First-principles data

With r2SCAN+rVV10, we obtain for a neutral Al-on-Ru antisite (next to 8 Al, 1 Co and 5 Ru) in Ru2CoCu2Al5 [P4mm] (40-atom cell, from the pure elements) a formation energy of 0.39 eV.
With DFT-HSE06, we obtain for a (001) slab of CrLa<sub>2</sub>O<sub>6</sub> [No. 15] (16.0 Å film) an ionization potential of 5.94 eV.
Calculations on Pb substituting for Bi (12-fold site) in Ba2GaBi5 [I4mm] (1 in 20) with DFT-r2SCAN (remark: doubtful) yield a density of states within about 0.4 eV of the Fermi level of 0.453 states/eV per atom.
Calculations on O<sub>9</sub>Te<sub>4</sub> [No. 148] with r2SCAN+rVV10 yield a calculated widest gap near the Fermi level of 2.808 eV and a calculated gap between filled and empty levels of 2.808 eV.